Calculations on YSc4N5 [I4/m] (-1% biaxial strain in the (110) plane) with DFT-PBEsol yield an out-of-plane strain normal to (110) of 0.518 %. With DFT-r2SCAN, we obtain for AsB2N [P-4m2] (+0.5% isotropic strain within the (110) plane) an out-of-plane strain normal to (110) of -0.231 %.